Simulation summary

Sr3As2(0 1 0) surface (space group Immm), t_film = 8.9 Å | r2SCAN | ionization energy 3.15 eV